Calculated properties

Compound	Space group	Case	Theory	Remark	Work function [eV]
Mg3Y2Au4	P-3m1	(10-10) surface plane, 8.2 Å thick film	MS0	-	3.43
La2Pt3PdSn2	P3m1	(11-20) surface plane, 9.2 Å thick film	AM05	-	3.36
TiWN2	P3m1	(11-20) surface plane, 6.1 Å thick film	HSEsol	-	3.79
Hf3RhCo2Al3	-	(10-10) film, about 12 Å thick (on the ordered crystal's own axes), with Nb for the outermost Hf	r2SCAN	-	4.26
Nb2TiC3	C2/m	(010) surface plane, 4.7 Å thick film	r2SCAN+D3(BJ)	-	3.88
Au2CuSn4	C2/m	(001) surface plane, 11.7 Å thick film	r2SCAN	-	4.38
YCoSb2	P4/nmm	(101) surface plane, 7.8 Å thick film	optB88-vdW	-	4.28
ScZr4In	Cmmm	(010) surface, 14.1 Å film	PBEsol	-	4.04
MgLa2	Cmcm	(001) surface plane, 8.6 Å thick film	PBEsol+D3(BJ)	doubtful: the cells may differ in a second way, such as a distortion that only some of them made, so their differences needn't come from the stated change	3.13
MoRuAl	I4mm	(110) surface plane, 8.3 Å thick film	LDA	-	4.84
Nb8In	I4/mmm	(110) surface plane, 13.9 Å thick film	PBEsol	-	4.63
HfW3C4	C2/m	(010) surface plane, 6.2 Å thick film	r2SCAN	-	4.15